We ran r²SCAN on Zr3Ru3Ge2Si(10-10) [P-62m, No. 189] (terminated by Zr over Ge) and found that its γ_surf is 2.3 J/m².
When InCrO4F(11-1) [C2/m, No. 12] (terminated by O (out of CrO) over Cr (out of CrO) and 2 O) is calculated with r²SCAN, the γ_surf is 0.4 J/m².
We ran r²SCAN+U on the (101) facet of ZrVO4 (zirconium vanadium oxide) [I4_1/a, No. 88] (terminated by ZrO over O) and found that its γ_surf is 1.4 J/m².
When the (001) surface of AgPdF6 [P-1] (ending in half a plane of Ag over 3 F) is calculated with r²SCAN, the γ_surf is 0.6 J/m².
We ran r²SCAN+rVV10 on the (211) surface of CsSH [I4/m] (ending in H over Cs2S2, H and H) and found that its γ_surf is 0.3 J/m².
We ran r²SCAN+rVV10 on the (001) facet of Rb2ZnI4 (rubidium zinc iodide) [P2_1/m, No. 11] (terminated by Rb over I) and found that its γ_surf is 0.2 J/m².
When the (001) surface of Ag4TeS5 [I4/m] (ending in Ag4TeS5 over Ag4TeS5) is calculated with r²SCAN, the γ_surf is 0.3 J/m².
We ran r²SCAN on the (0001) facet of InNbO3 (indium niobium oxide) [R-3, No. 148] (terminated by In over 3 O) and found that its γ_surf is 0.0 J/m².
We ran r²SCAN on the (010) surface of Al2TiO5 [Cmc21] (ending in O (out of AlO2) over Ti, O, O, Al, AlO (out of AlO2) and 2 O) and found that its γ_surf is 1.4 J/m².
When the (011) facet of Sc6Pd5Ge (scandium palladium germanide) [Immm, No. 71] (terminated by half a plane of Ge over Sc) is calculated with r²SCAN, the γ_surf is 1.5 J/m².
We ran r²SCAN on the (100) facet of TaNbC (tantalum niobium carbide) [C2/m, No. 12] (terminated by TaNb over 2 C) and found that its γ_surf is 2.9 J/m².
We ran r²SCAN on the (110) surface of Cu2Ti3O8 [C2/m] (ending in O over O and Cu) and found that its γ_surf is 0.9 J/m².
When the (110) facet of Ca6TaO8 (calcium tantalum oxide) [Fm-3m, No. 225] (terminated by half a plane of Ca over 2 O) is calculated with r²SCAN, the γ_surf is 0.8 J/m².
When the (110) facet of Cs9GaO4 (cesium gallium oxide) [I4/mcm, No. 140] (terminated by half a plane of Cs over Cs) is calculated with r²SCAN+rVV10, the γ_surf is 0.1 J/m².
We ran r²SCAN on the (110) surface of BiCrO4F [C2/m] (ending in F over O) and found that its γ_surf is 0.4 J/m².
When the (001) facet of TlCuSe (thallium copper selenide) [P4/nmm, No. 129] (terminated by Tl over Se) is calculated with r²SCAN+rVV10, the γ_surf is 0.2 J/m².
We ran r²SCAN+U on the (100) facet of BaV3O8 (barium vanadium oxide) [P2_1/m, No. 11] (terminated by 2 O over O) and found that its γ_surf is 0.7 J/m².
We ran r²SCAN on Sr2Au4Ge3Si(001) [P-4m2, No. 115] (terminated by half a plane of Au over Ge) and found that its γ_surf is 1.0 J/m².
We ran r²SCAN on the (021) facet of BaVN2 (barium vanadium nitride) [Cmce, No. 64] (terminated by VN2 over BaV) and found that its γ_surf is 1.1 J/m².
We ran r²SCAN on ThCr2Si2-type LaPd2As2(103) (terminated by Pd over As) and found that its γ_surf is 0.7 J/m².
We ran r²SCAN on the (100) surface of B2 PdAl [Pm-3m] (ending in half a plane of Pd over Al) and found that its γ_surf is 1.9 J/m².
When the (111) facet of BaGd2O4 (barium gadolinium oxide) [Fd-3m, No. 227] (terminated by half a plane of Gd over Ba) is calculated with r²SCAN, the γ_surf is 1.1 J/m².
We ran r²SCAN+U on the (100) facet of Rb3CrF7 (rubidium chromium fluoride) [P4/mbm, No. 127] (terminated by Rb over F) and found that its γ_surf is 0.2 J/m².
We ran r²SCAN+rVV10 on C18H20N4NiO6(-111) [P-1, No. 2] (terminated by 2 H over 2 H and HO) and found that its γ_surf is 0.2 J/m².
When the (0001) surface of BaPtTeO6 [P312] (ending in half a plane of Ba over 3 O) is calculated with r²SCAN, the γ_surf is 0.9 J/m².
We ran r²SCAN on BaPbSi2O6(130) [Cmcm, No. 63] (terminated by 2 O (out of Si2O2) over O, 2 Si (out of Si2O2) and Pb) and found that its γ_surf is 0.8 J/m².
We ran r²SCAN on the (103) facet of NdPd2Si2 (neodymium palladium silicide) [I4/mmm, No. 139] (terminated by Pd over Si) and found that its γ_surf is 1.3 J/m².
We ran r²SCAN on the (101) facet of BaIr2B2 (barium iridium boride) [I4/mmm, No. 139] (terminated by B over Ir) and found that its γ_surf is 1.5 J/m².
We ran r²SCAN on the (101) facet of Sc-Mg-Zr compound Sc2MgZr [P4/mmm, No. 123] (terminated by half a plane of Zr over Sc) and found that its γ_surf is 1.4 J/m².
When the (010) surface of Au2Al [Pnnm] (ending in Au over Al) is calculated with r²SCAN, the γ_surf is 1.2 J/m².
When the (101) facet of HfNi2Si2 (hafnium nickel silicide) [I4/mmm, No. 139] (terminated by half a plane of Hf over Ni) is calculated with r²SCAN, the γ_surf is 2.3 J/m².
When the (001) surface of CaHfS3 [Pnma] (ending in 2 S over S) is calculated with r²SCAN, the γ_surf is 0.7 J/m².